{"compound": "amorphous InGaZnO4 surface carrying 6.9 × 10¹⁴ OH/cm²", "system": "band of the antisymmetric C-H stretch of CH3 bonded to C (mixed with the antisymmetric C-H stretch of CH2 bonded to C and Zn; 3 modes per cell) at the reacting site before the step O-H* + O-ZnEt* → (O)2Zn* + C2H6 (earlier: ZnEt2 binds at O-H and loses Et as C2H6), cell area 1.2 nm²", "method": "rev-vdW-DF2", "remark": "such values missed their lab check in r2SCAN+rVV10; one small patch, and a learned potential made the glass", "intensity-weighted average harmonic wavenumber [cm-1]": 2984}
{"compound": "α-cristobalite SiO2(101) surface with 4.9 single silanol groups per nm²", "system": "band of the bend of OH bonded to Si (mixed with the Si-O stretch of OH bonded to Si; motion of the slab's own bonds; 2 modes per cell) at the reacting site before the step Ru(chd)(CO)3 → Ru(chd)(CO)2* + CO (chd = 1,3-cyclohexadiene), cell area 1.6 nm²", "method": "r2SCAN+rVV10", "remark": "such values missed their lab check in r2SCAN+rVV10", "intensity-weighted average harmonic wavenumber [cm-1]": 982}